r2SCAN+rVV10 predicts that a rearranged form of hydroxylated hexagonal La2O3(0001), with OH, after replacing 7.5 OH per nm² by Br (1.20 nm² cell) (remark: a rebuilt layer, which a real surface needn't reach) has a lowest unoccupied level of the slab's upper half (relative to vacuum) of -2.80 eV.